HSE06 gives NdHO (P4/nmm) (remark: 4f levels left out) a calculated min. direct gap of 3.47 eV.
r2SCAN gives TiPtCuIn (F-43m) a reflectance at 450 nm of 39 %, a reflectance at 550 nm of 42 %, a reflectance at 633 nm of 46 % and a reflectance at 650 nm of 47 %.
r2SCAN+rVV10 predicts that HgCd2In2Br6 (P2/m) has a CIE 1976 lightness of 48, a CIELAB red-green coordinate a* of 16, a CIELAB yellow-blue coordinate b* of -4 and a C* (CIELAB color) of 17.
r2SCAN gives SrPt (Cmcm) an elastic stiffness constant C44 of 33.1 GPa, an elastic stiffness constant C55 of 29.1 GPa and an elastic stiffness constant C66 of 25.9 GPa.
r2SCAN predicts that Sc4HfPd5 (P4/mmm) has a Drude plasma energy ħΩ_p of 5.67 eV, an rms Fermi velocity ⟨v_F²⟩^(1/2) of 5.48 ×10⁵ m/s, a ρλ of 8.98 ×10⁻¹⁶ Ω m², a min. plasma freq. of 5.03 eV, a Drude plasma energy (maximum over directions) of 5.96 eV and a product of bulk resistivity and mean free path (ρ0λ) along the optimal axis of 8.17 ×10⁻¹⁶ Ω m².
HSE06 gives AgV4O10 (P1) a calculated min. direct gap of 1.55 eV.
r2SCAN+rVV10 shifted to the HSE06 gap gives RbKMg2P2 (P4mm) a refractive index for 589 nm light polarised normal to the c axis of 2.66 and a n (E ∥ c, λ = 589 nm) of 2.61.
r2SCAN+rVV10 predicts that TlIn5Br6 (C2/m) has a calculated spin-orbit-corrected direct band-gap energy of 1.26 eV.